We ran DD-PBE0 on HSE06 geometries on Al on Si's site next to Al on Si's site in alpha-quartz SiO2 (space group P3221) (charge -1, spin 1/2, about C1 symmetry, nucleus: Al with 4 O at 1.70 to 1.82 Å, part of the defect, 1.82 Å from the atom with the most spin) and found that its ²⁷Al nuclear quadrupole coupling constant (NQCC) is 11.6 MHz and its Voronoi spin population of the atom is -0.005 electrons.

When the reaction SiN* → N* + Si* on Si-terminated NbSi2(10-12) is calculated with harmonic transition-state theory on RPBE//rev-vdW-DF2, the log10 kf(200 °C) in s⁻¹ is 1.8, the log10 kf(300 °C) in s⁻¹ is 3.7 and the log10 kf(400 °C) in s⁻¹ is 5.0.

We ran scalar-relativistic r2SCAN on an isolated neutral Zn–Y atom pair (head-on approach along the lowest potential curve found, at the stated c.m. energy) (remark: not checked against measurements) and found that its minimum approach distance at an energy of 1000 eV is 0.607 Å and its minimum approach distance at an energy of 3000 eV is 0.4245 Å.

When O trapped at a vacancy of Al in AuAl2 (space group Fm-3m) (O next to 3 Al, one Au atom moved from its own site to a site of Al, including the vacancy's formation, O taken from O2 gas, removed Al referred to the pure element) is calculated with PBEsol on rescaled r2SCAN geometries (remark: not checked against measurements), the heat of solution without zero-point correction is -0.87 eV and the E_sol incl. r2SCAN ZPE is -0.84 eV.

When a Si monovacancy paired with interstitial O in β-trisilicon tetranitride (charge -3, spin 1/2, about Cs symmetry, nucleus: Si with 4 N at 1.72 to 1.75 Å, 2.47 Å from the atom with the most spin, mean of 2 alike) is calculated with PBEsol on HSE06 geometries (remark: the isotropic part lacks core polarization), the ²⁹Si a_iso is -2.85 MHz and the b(²⁹Si) (A∥ = a + 2b) is -2.71 MHz.

When the reaction O-[C3H9Si]* + AlMe2(OiPr) → O-AlMe(OiPr)* + [C3H9Si]Me (AlMe2(OiPr) = isopropoxodimethylaluminium) at a full inhibitor layer of (dimethylamino)trimethylsilane (bound by SiMe3(NMe2) + H* → SiC3H9* + C2H7N; 2.7 per nm²), less one molecule per cell, on amorphous Al2O3 with 7.2 OH/nm² (1.11 nm² slab cell, gas phase at 10 Pa) is calculated with transition-state theory on optB88-vdW//r2SCAN+rVV10 (remark: not checked against measurements; a higher saddle may lie on the way; one patch of a glass that a learned potential made; the slab has a lower form; with estimated vibrations), the lg(r_net / s⁻¹) per site, competing pathways excluded, T = 150 °C is -11.5, the lg(r_net / s⁻¹) per site, competing pathways excluded, T = 250 °C is -6.8 and the lg(r_net / s⁻¹) per site, competing pathways excluded, T = 350 °C is -3.6.

We ran PBE0-D3(BJ) on the gas-phase reaction Bi(tBu)3 → BiH(tBu)2 + Me2C=CH2 (remark: not checked against measurements) and found that its heat of reaction at 298 K (ΔH, negative if exothermic) is 79.7 kJ mol⁻¹ and its entropy of reaction, ΔS_rxn (T = 298 K, P = 1 bar) is 200 J/(mol K).

We ran r2SCAN+rVV10 on tetragonal (P42/nmc) Hf0.5Zr0.5O2 with Ga on 12.5% of the cation sites and compensating vacancies on 3.12% of the O sites (clamped to the polar phase's (111) plane at -2% biaxial strain, in its own lowest orientation, one quasi-random Hf14Zr14Ga4O62 cell) (remark: the tetragonal cell is distorted, and is tetragonal only on average) and found that its crystal density is 8.014 g cm⁻³ and its effective polar phonon wavenumber is 279 cm⁻¹.

We ran RPBE//rev-vdW-DF2 on N(CH3)2* → CH3NCH2* + H* on Mo(111) (remark: not checked against measurements) and found that its ΔE of reaction with adsorbates at infinite separation is -0.24 eV.

When the reaction GaCl3(g) → GaCl2* + Cl* (dissociative adsorption) at the two atoms of one dimer (bare As and bare As) on clean GaAs(001)-β2(2×4) (the dimer is a top one, 2.55 nm² cell) is calculated with ωB97M-V//r2SCAN+rVV10 (remark: not checked against measurements), the adsorption energy prior to reaction, negative for binding is -1.68 eV and the reaction energy ΔE, separated reactants → product is -0.87 eV.

We ran hybrid DFT (HSE06) on Fe on Ga's site next to a vacancy of N in wurtzite GaN (space group P63mc) (charge +1, spin 5/2, about Cs symmetry, nucleus: Ga with 4 N at 1.94 to 1.97 Å, 3.18 Å from the atom with the most spin, mean of 2 alike) (remark: the isotropic part lacks core polarization) and found that its isotropic hyperfine parameter a(⁶⁹Ga) is 7.96 MHz and its ⁶⁹Ga anisotropic hyperfine parameter b (A∥ = a + 2b) is 1.10 MHz.

When solid SnBr4 (molecular crystal, space group P21/c, 4 formula units per primitive cell) is calculated with r2SCAN+rVV10//rev-vdW-DF2 (remark: the same calculation in rev-vdW-DF2 missed its lab check on differences between like compounds), the energy of sublimation in the static-lattice approximation is 65.3 kJ mol⁻¹ and the enthalpy of sublimation at 298 K is 60.3 kJ mol⁻¹.

When Pca2₁ HfO2 with 6.25% Si on the cation sites (in-plane cell vectors of the polar phase's (111) plane scaled by +1% biaxial strain, own orientation of lowest energy, one special quasi-random Hf30Si2O64 cell) is calculated with HSE06 on r2SCAN+rVV10 geometries (remark: not checked against measurements), the energy referenced to the polar Pca21 film is 0.0 meV per formula unit.

We ran scalar-relativistic CCSD(T) on an isolated neutral K–Nb atom pair (head-on approach along the lowest potential curve found, at the stated c.m. energy) (remark: not checked against measurements; less sure, as one determinant describes the pair poorly) and found that its minimum approach distance at an energy of 1 eV is 2.207 Å and its minimum approach distance at an energy of 3 eV is 1.942 Å.

When AbC AcB-stacked antiparallel bilayer HfSe2 (under a normal load of 2 GPa, stacking sequence read from the bottom, uppercase = anion) is calculated with rev-vdW-DF2 with spin-orbit coupling (remark: not checked against measurements), the ΔV (electrostatic potential averaged over atomic sites, top layer − bottom layer) is 80.2 mV.

When an O atom (neighbours In at 2.04 Å (which has 4 O), In at 2.09 Å (5 O), In at 2.14 Å (4 O)) in glassy In2O3 (undefected host, quenched structure no. 3, broadening width 1 eV, energies corrected to reproduce the experimental peak in ZnO) is calculated with r2SCAN with half a core hole (remark: not checked against measurements; a learned potential made the glass), the σ_peak (O K-edge absorption, 1st of 5 peaks) is 0.88 Mb, the X-ray absorption cross-section σ at the 2nd of 5 O K-edge peaks is 0.94 Mb, the O K-edge absorption cross section at the 3rd of 5 peaks is 1.02 Mb, the O K-edge XAS intensity at the top of peak 4 of 5 (as a cross section) is 0.79 Mb and the O K-edge XAS intensity at the top of peak 5 of 5 (as a cross section) is 0.40 Mb.

We ran LAK on r2SCAN geometries on an O atom (bonded to 1 In and 2 Ga; 3.55 Å from the defect) at interstitial H (charge -1; as a hydroxyl; nearest metals Ga at 2.6 Å, Zn at 2.6 Å, Zn at 2.8 Å, In at 2.9 Å and In at 3.1 Å) in glassy InGaZnO4 (remark: such values missed their lab check; a learned potential made the glass; metals trap two of the electrons, and in HSE06 such forms are almost never as stable as charge +1) and found that its ¹⁷O NMR quadrupolar coupling parameter C_Q is 5.70 MHz.

We ran ωB97X-D3(BJ) on the gas-phase reaction HfI4 + Si(OH)3(Si(OH)3) → Hf(Si(OH)3)I3 + SiI(OH)3 (second reactant: a molecular model of an oxygen vacancy, which is an Si-Si bond; surface modeled: silica) and found that its length of the reacting Hf–I bond in the first reactant is 2.64 Å, its MBO(Hf–I) for the reacting bond in the first reactant is 1.26, its Hirshfeld stockholder charge of the first reactant's hafnium atom is 0.39 e, its r_Si–Si (reacting bond, reactant 2) is 2.32 Å, its second-reactant Si–Si Mayer bond order for the bond that reacts is 0.88 and its Hirshfeld atomic charge of Si at the reaction center in reactant 2 is 0.42 e.

We ran r2SCAN+rVV10 on rutile TiO2 codoped with 1 Be_Ti and 2 Ta_Ti per 8 f.u. (most stable ordering identified (Cm), optimized at zero stress, undistorted rutile axes labeled so that a ≤ b) (remark: not checked against measurements; the rutile cell is partly reconstructed; the cell is polar, so this may be a frozen ferroelectric's response; undoped rutile TiO2 comes out much too soft; includes local shifts around the defects) and found that its formal-charge ionic polarization is 21.2 μC cm⁻².

When the reaction SiH4* + Br* → SiH3* + HBr* on Si-terminated C54-TiSi2(111) is calculated with optB88-vdW//rev-vdW-DF2 (remark: the same calculation in rev-vdW-DF2 missed its lab check; a pose with a barely broken bond is lower), the activation barrier with respect to the separately adsorbed reactants is 1.08 eV.

We ran rev-vdW-DF2 on an ordered monolayer of the phosphonic acid C8H19O3P (R-PO(OH)2 → RPO3H* + H*, R = octyl, H* on a surface anion) on clean (-111) surface of monoclinic HfO2 (grafting density 4.58 molecules/nm², 2 per simulation cell) (remark: not checked against measurements; a proton has passed between the heads, so the equation gives their average form) and found that its per-molecule reaction energy ΔEr (from the uncoated surface and gaseous reactant, ΔEr < 0 favorable) is -3.21 eV and its monolayer formation energy per unit area from the uncoated surface and the gas (negative if favourable) is -14.7 eV/nm².

When an isolated pair of neutral Sc and Sr atoms (lowest electronic state found, relative to the separate atoms) is calculated with scalar-relativistic LDA (remark: not checked against measurements), the E_int at R = 0.25 Å is 8519.4 eV, the E_int at R = 0.3 Å is 5597.9 eV, the E_int at R = 0.35 Å is 3898.6 eV, the E_int at R = 0.4 Å is 2690.5 eV, the E_int at R = 0.45 Å is 1903.2 eV and the E_int at R = 0.5 Å is 1392.2 eV.

When the gas-phase reaction PH2(SMe) → PH + MeSH is calculated with ωB97M-V//PBE0-D3(BJ) (remark: not checked against measurements; the saddle lies below the separated products; the products need a change of spin), the enthalpy of activation at 298 K (one step) is 224.8 kJ mol⁻¹, the ΔG‡ (298 K, 1 bar), one step is 223 kJ mol⁻¹, the ΔG‡ (500 K, 1 bar), one step is 222 kJ mol⁻¹ and the ΔG‡ (700 K, 1 bar), one step is 221 kJ mol⁻¹.

When an O atom (bonded to 4 Zn; 3.15 Å from the defect) at an O vacancy (charge +2; the missing O was bonded to 1 In and 3 Zn; nearest metals In at 2.3 Å, Zn at 2.4 Å, Zn at 2.5 Å, Zn at 2.7 Å and Zn at 3.3 Å) in indium zinc oxide (amorphous, 1 In per 2 Zn) is calculated with DFT (r2SCAN) (remark: not checked against measurements; a learned potential made the glass; without the cell's charged background, about 0.2 eV higher per unit of positive charge; with the core hole its sign may differ), the initial-state ΔBE(O 1s) vs. the O mean in the defect-free film is 0.46 eV and the change in the atom's initial-state O 1s binding energy on introducing the defect is 0.15 eV.